Crystal, Symmetry, System, Theory, Remark, Result
a-HfF4, -, "reaction Hf* + 4 F* + 4 Si(CH3)3(OCH3)(g) → Hf vacancy + Hf(OCH3)4(g) + 4 SiF(CH3)3(g) at a top Hf atom (originally bonded to 6 F), 1.39 nm² surface cell", ωB97M-V//r²SCAN+rVV10, r2SCAN+rVV10 missed its lab check on which materials etch; one site of one small amorphous model, overall reaction energy per atom removed 2.77 eV
bare Al(111) slab, -, "C atom (bonded to 3 H and C; one of 2 alike) of intact adsorbed iPrOH, coverage 0.91 × 10¹⁴ cm⁻²", r²SCAN ΔSCF on r²SCAN+rVV10 geometries, "its lab check passed, but had no case like this; the hole is probably overscreened in this small cell; a charge-transfer final state, so the main line may lie higher", "core-level C 1s binding energy (from the Fermi level, calibrated to one measured line) 286.27 eV"
the gas-phase dissociation Fe(CO)3(py) → Fe(CO)3 + pyridine, -, py: pyridine, ωB97M-V//ωB97X-D3(BJ), not checked against measurements, bond dissociation energy at 0 K 1.31 eV
diffusive transport of boron along the Σ3[1-10](111) symmetric tilt GB in rhodium (fcc), -, -, r²SCAN, this method missed its lab check, energy of the substitutional B above the most stable state of B there 1.12 eV; energy of the interstitial B above the most stable state of B there 0.00 eV
quartz-type GeO2, -, "fluorine on the oxygen site complexed with fluorine on the oxygen site, minimum-energy configuration at every charge state", HSE06, the pair may not be bound; energies and stresses disagree on it; its two charges lie on unlike sites or axes; not checked against measurements, pressure coefficient of the transition level's height above the valence band (0/-2) -16 meV/GPa; pressure coefficient of the transition level's depth below the conduction band (0/-2) 72 meV/GPa
gaseous GaCl2(iPr-amd)⁻, -, "doublet, anion of: dichloro(N,N'-diisopropylacetamidinato)gallium", ωB97X-D3(BJ), -, largest Cl-Ga-N angle 157 degrees; N-Ga-N angle 60 degrees
Pt(111)/Pca2_1-Hf0.5Zr0.5O2(111)/Pt(111) junction in short circuit, -, "cation-ordered monodomain film of 10 cation layers, fcc Pt electrodes strained to the film lattice, sharp interfaces, P relative to cubic fluorite, layer index increasing along P", r²SCAN+rVV10, not checked against measurements; an electrode reconstructed, out-of-plane polar cation-anion offset in cation plane 7 0.17 Å; out-of-plane polar cation-anion offset in cation plane 8 0.17 Å; out-of-plane polar cation-anion offset in cation plane 9 0.17 Å; out-of-plane polar cation-anion offset in cation plane 10 0.23 Å
ordered Hf0.5Zr0.5O2, "Pc, #7", "silver on the hafnium site, polar orthorhombic phase, Hf and Zr in alternate (001) planes, charge -2, spin 1/2, about C1 symmetry, nucleus: Hf with 7 O at 2.05 to 2.26 Å, 3.7 Å from the atom with the most spin", r²SCAN on HSE06 geometries, -, net spin on the atom (in its Voronoi cell) 0.002 electrons
Mg on Mo's site in amorphous Mo2C, -, mean over sites, RPBE on r²SCAN geometries, not checked against measurements; a learned potential made the glass, substitution energy (against bulk Mg and bulk Mo) 0.74 eV
otherwise clean GaP(001)-2×4 with mixed dimers, -, "reaction Cl* + H* → HCl(g) (recombinative desorption) at the two atoms of one dimer (Ga-Cl and P-H), 2.36 nm² cell", r²SCAN+rVV10, "its k-points omit Γ, so the gap may be too wide", "highest occupied level of the slab (before the step, relative to vacuum) -5.22 eV; lowest unoccupied level of the slab (before the step, relative to vacuum) -3.76 eV; highest occupied level of the slab (after the step, with any gaseous product gone, relative to vacuum) -4.89 eV; lowest unoccupied level of the slab (after the step, with any gaseous product gone, relative to vacuum) -3.42 eV"
clean Si(001)-(2×1) surface, -, "band of the bend of GeH bonded to Ge and two Si (2 modes per cell) at the reacting site after the step PH3(g) → PH2* + H* (at the two atoms of one dimer (bare Ge and bare Ge)), cell area 2.4 nm²", r²SCAN+rVV10, not checked against measurements; the product may have lower forms, "infrared intensity (per cell, field normal to the surface) 0.3 km/mol"
"CaTiO3 in the perovskite structure with 2 Na and 2 Ta substituting for Ca and Ti, respectively, per 8 f.u.", -, "P1, one SQS, σij = 0", r²SCAN+rVV10, not checked against measurements, effective coordination number of Ca 7.7; largest displacement of Ca from its ideal site 0.32 Å; mean bond length of Ti 1.948 Å; shortest bond of Ti 1.831 Å; effective coordination number of Ti 5.8; largest displacement of Ti from its ideal site 0.13 Å
cubic RuAl, "Pm-3m, #221", "phosphorus atoms randomly occupying aluminum lattice sites, c = 2.8/100 per lattice site, or 6% relative to Al sites only, static ions, directional average", LDA + Kubo-Greenwood on PBEsol geometries, -, residual resistivity 4.9 μΩ cm; residual resistivity per defect concentration 1.7 μΩ cm per % of sites
GaN(10-10) slab whose top Ga atoms each carry one NH2 and whose top N atoms each carry one H, -, "reaction NH2* + MeOH → OMe* + NH3 (surface group's replacement), 0.99 nm² supercell", HSE06-D3(BJ)//r²SCAN+rVV10, -, "calculated gap of the thin slab with its surface states (before the step) 3.57 eV; highest occupied level of the slab (before the step, relative to vacuum) -5.72 eV; lowest unoccupied level of the slab (before the step, relative to vacuum) -2.15 eV; calculated gap of the thin slab with its surface states (at the transition state) 3.55 eV; calculated gap of the thin slab with its surface states (after the step, with any gaseous product gone) 3.58 eV; highest occupied level of the slab (after the step, with any gaseous product gone, relative to vacuum) -5.77 eV"
baddeleyite (ZrO2), -, "iridium on the zirconium site, spin state with total moment 1 μB for defect charge 0 and 0 μB for defect charge -1", HSE06, -, mass-weighted displacement ΔQ between the charge states (0/-1) 1.51 amu^½ Å; largest displacement of an atom between the charge states (0/-1) 0.10 Å
cubic TaC, "Fm-3m, #225", "unsupported (100) film with a thickness of 0.22 nm, made, 1 monolayer, 300 K, transport along [001]", r²SCAN, "not checked against measurements; magnetic here, unlike the bulk, perhaps spuriously", ballistic conductance per width 1.21 G₀/nm; ballistic conductance per cross-sectional area 0.418 ×10¹⁵ S/m²; ratio to the bulk's ballistic conductance per area 0.444; ratio to the bulk's conductivity (at the same constant relaxation time) 0.214; share of the ballistic conductance in the majority spin channel 86 %
"fluorine interstitial defect in a-Ga-Zn-O, Ga/Zn = 1/1", -, "site where it relaxes to a fluoride ion in the -1 charge state, F coordinated to Ga (1.85 Å) and Zn (2.06 Å), Fermi level at the CBM, relative to ½F2", HISS, a learned potential made the glass; not checked against measurements; one site in one model, formation energy (charge -1) -4.08 eV
amorphous In-Ga-Zn oxide (In:Ga:Zn = 4:1:1), -, "O atom (bonded to 2 In, 1 Ga and 1 Zn; 3.15 Å from the defect) at interstitial H (charge -1; as H on metal; nearest metals Zn at 1.7 Å, In at 1.8 Å, Ga at 2.8 Å, In at 3.3 Å and In at 3.4 Å)", r²SCAN, such values missed their lab check; a learned potential made the glass; usually not the lowest form at this charge, quadrupole coupling C_Q of ¹⁷O -1.52 MHz; field-gradient asymmetry η 0.63
"HBr-treated bixbyite Y2O3(111) (bare before treatment, 1.5 HBr/nm² adsorbed)", -, 1.94 nm² surface cell, r²SCAN+rVV10, from a provisional projection, mean ICOHP of the intact back bonds to Y before the modification (surface O bonded to 1 H of the added atoms) -4.43 eV; mean ICOHP of the intact back bonds to Y after the modification (surface O bonded to 1 H of the added atoms) -2.66 eV
bare copper (100) substrate, -, "band of the umbrella of CH3 bonded to Si (3 modes per cell) at the reacting site after the step SiMe3(NMe2) → SiMe3* + NMe2*, cell area 1.0 nm²", r²SCAN+rVV10, not checked against measurements; the product may have lower forms, "infrared intensity (per cell, field normal to the surface) 1.5 km/mol"
Ge(111)–Cl (one Cl per surface Ge) after uptake of 14.4 O per nm², -, 1.25 nm² surface cell, r²SCAN+rVV10, "a rebuilt layer, which a real surface needn't reach", number of broken back bonds in the cell 21
amorphous In-Ga oxide (In:Ga = 1:2), -, "In atom (bonded to 5 O and 1 H; to 6 O without the defect; 2.25 Å from the defect) at an O vacancy holding one H (charge +1; as H on metal; the missing O was bonded to 2 In and 2 Ga; nearest metals Ga at 1.9 Å, In at 2.1 Å, In at 2.3 Å, Ga at 2.5 Å and Ga at 3.7 Å)", r²SCAN, "such values missed their lab check, which had only other elements; a learned potential made the glass; the structure isn't a minimum in HSE06", quadrupole coupling C_Q of ¹¹⁵In -221 MHz; field-gradient asymmetry η 0.69
NiCp(NO) adsorbed on Ni-terminated δ-Ni2Si(100) (axes b < a < c) precovered with 3.8 Cl per nm², -, surface cell area 1.05 nm², RPBE//rev-vdW-DF2, "the same calculation in rev-vdW-DF2 missed its lab check on clean surfaces; the layer rearranges into a higher form than its reference, and a lower one may exist; an adsorbate's ring lies on the surface, and has nearly left its metal", adsorption energy (negative if bound) -0.49 eV; change in adsorption energy from the clean surface (positive if weaker) 0.85 eV
amorphous Al2O3 on amorphous InGaZnO4, -, O atom (bonded to 3 Al at 1.79 to 1.94 Å; 2.8 Å from the defect's centre; 4.5 Å into the amorphous Al2O3 from the interface) at an O vacancy with added N (charge -1; 2.6 Å into the amorphous Al2O3 from the interface) in a stack, PBEsol ΔSCF on HSE06 geometries, atoms' shifts narrowly missed their lab check; one small model of the interface; includes a wider rearrangement of the stack, core-level O 1s binding-energy shift (relative to the same atom without the defect) 0.06 eV; initial-state part of the O 1s shift (relative to the same atom without the defect) 0.11 eV; final-state (screening) part of the O 1s shift (relative to the same atom without the defect) -0.05 eV